Simulation summary

BeCu₃I₅ (C222) | r²SCAN+rVV10 | magnetic moment: 0.00 μB per atom
gadolinium ditelluride (Immm) | r2SCAN | magnetic moment: 0.00 μB per atom
EuMgPb (Pnma) | r2SCAN | magnetic moment: 2.34 μB per atom
HfTiMo4 (F-43m) | PBE | magnetic moment: 0.00 μB per atom
CsF₆KZr (F4̄3m) | r²SCAN0 | magnetic moment: 0.00 μB per atom
CdHgSiTe₄ (I4̄) | r2SCAN | magnetic moment: 0.00 μB per atom
B₂FLi₂NaO₄ (Ibam) | r2SCAN | magnetic moment: 0.00 μB per atom
BiCs₂In (Pbcm) | r2SCAN | magnetic moment: 0.00 μB per atom